With r2SCAN+rVV10, we obtain for K2ZnBr4 (potassium zinc bromide) (space group P21) an electron effective mass of 0.40 electron masses.
With DFT (r2SCAN), we obtain for the Sr-Y-Mg-In compound SrYMgIn (space group F-43m) a volume of 30.0 Å³ per atom.
Calculations on the Mg-Cu-Ag compound Mg4CuAg3 (space group P4/mmm) with DFT (r2SCAN) yield a reflectance (450 nm) of 82 %, a reflectance (550 nm) of 80 %, a reflectance (633 nm) of 69 % and a reflectance (650 nm) of 68 %.
With DFT (r2SCAN), we obtain for BaNi2Ge2 (space group Cmcm) an electrons per atom (filled shells, Ba 5p) of 6.0, a band centre from the Fermi level (filled shells, Ba 5p) of -13.72 eV, an electrons per atom (filled shells, Ni 3d) of 8.9, a band centre from the Fermi level (filled shells, Ni 3d) of -1.98 eV, an electrons per atom (filled shells, Ge 4s) of 1.6 and a band centre from the Fermi level (filled shells, Ge 4s) of -8.74 eV.
With r2SCAN+U, we obtain for Ba2CuMgV2F14 (space group C2/c) an electrons per atom (filled shells, F 2p) of 5.7 and a band centre from the valence band top (filled shells, F 2p) of -4.74 eV.
Calculations on FeGa2O4 (iron gallium oxide) (space group I41/amd) with r2SCAN+U yield an elastic constant (C11) of 308 GPa, an elastic constant (C12) of 99.8 GPa, an elastic constant (C13) of 159 GPa, an elastic constant (C33) of 272 GPa, an elastic constant (C44) of 102 GPa and an elastic constant (C66) of 31.0 GPa.
Calculations on the Pt-Au-Sn compound PtAu2Sn3 (space group R-3c) with DFT (r2SCAN) yield a states at the Fermi level per eV per atom of its element (Pt 5d) of 0.22, a states at the Fermi level per eV per atom of its element (Au 5d) of 0.092, a states at the Fermi level per eV per atom of its element (Sn 5s) of 0.10 and a states at the Fermi level per eV per atom of its element (Sn 5p) of 0.37.
With r2SCAN+rVV10, we obtain for the 119Sn Mössbauer spectrum of SnIr2Te6 (space group C2/m) an isomer shift against CaSnO3 or SnO2 (Sn) of 2.74 mm/s, a quadrupole splitting (Sn) of 0.87 mm/s, a field gradient Vzz (Sn) of -10.3 ×10²¹ V/m² and a field gradient's asymmetry (Sn) of 0.35.